DFT-r2SCAN gives the (110) facet of CuAg4 (C2/c) (8.7 Å slab) an E_vac − E_F of 4.21 eV.

DFT-r2SCAN predicts that the (100) surface of LaPd5Ag2 (I4/mmm) (6.2 Å film) has an E_vac − E_F of 3.97 eV.

DFT-r2SCAN gives the (100) facet of InAuPd4 (C2/m) (8.4 Å slab) an E_vac − E_F of 4.60 eV.

HISS predicts that the (010) facet of GaNi4Ta (C2/m) (11.7 Å slab) has an E_vac − E_F of 4.67 eV.

DFT-HSE06 gives the (010) facet of PtCa2P (Amm2) (8.6 Å slab) an E_vac − E_F of 2.88 eV.

DFT-PBEsol gives the (10-10) facet of GaScMg (P6_3/mmc) (8.2 Å slab) an E_vac − E_F of 3.82 eV.

DFT (LDA) gives a neutral vacancy on the vanadium sublattice in a sheet of VHfS2Se2 (calculated in a cell of 36 atoms) (remark: doubtful) an E_vac − E_F of 5.85 eV.

HSE12s gives the (010) surface of PdAu2Sn4 (C2/m) (8.3 Å film) an E_vac − E_F of 4.42 eV.